Simulation summary

We ran r²SCAN on the V_Zr (q = 0) defect (site 3 of 3) in AlRu6Zr5 (space group #71) (24-atom cell) and found that its DOS within ~0.4 eV of EF is 0.544 states/eV per atom.